DFT results

- cryolite-type ScNa3Cl6: HSE theoretical minimum vertical gap between the valence and conduction bands 5.65 eV
- CsCuMg2Te3 in Ama2: r2SCAN, of the electrons alone, at long wavelengths double refraction 0.012, index of refraction 2.411